compound; space group; case; theory; result
TiWO4; No. 113; -; DFT (PBEsol); "lattice constant a 4.763 Å; lattice constant c 5.726 Å"
GePbCSn; No. 160; (11-20) face, 8.1-Å-thick slab; DFT (PBEsol); surface energy 0.68 J/m2
rutile VO2; No. 136; (001) face, 5.7-Å-thick slab; DFT (PBE); "mean distance to the nearest neighbour 1.778 Å; distance between the film's outermost nuclei 4.483 Å; shortest distance between two atoms 1.745 Å"
PbSnSSe; No. 156; (11-20) face, 4.1-Å-thick slab; DFT (PBEsol); electron affinity 3.54 eV
Sn2SSe3; Pm; sheet, 2 layers; PBE0@PBE; calculated band gap 2.00 eV
PtNi; No. 187; (11-20) face, 9.4-Å-thick slab; DFT (PBEsol); net moment 0.53 μB/atom
ordered MgSn0.5Si0.5N2; No. 7; -; DFT (PBE); hole mass (harmonic mean over directions) 1.868 m_e
InHF2; No. 123; neutral hydrogen-site vacancy, pure-element reservoirs, 32-atom supercell; SevenNet-l3i5 (machine-learned potential); defect formation energy -0.60 eV
Ta2O5; -; (010) film, about 13 Å thick; HSE03; calculated smallest direct gap 3.054 eV
calcite-type VBO3; No. 167; titanium substitutional on vanadium, 1 out of 8; DFT (PBEsol); substitution energy -1.65 eV
Al2Ti5C3 MAX phase; -; magnesium substitutional on titanium (site 1 of 3), 1 out of 20; DFT-LDA; substitution energy 3.81 eV
Ag3Ta; No. 221; (111) face, 4.8-Å-thick slab; DFT (PBE); "mean distance to the nearest neighbour 2.709 Å; distance between the film's outermost nuclei 3.039 Å; shortest distance between two atoms 2.709 Å"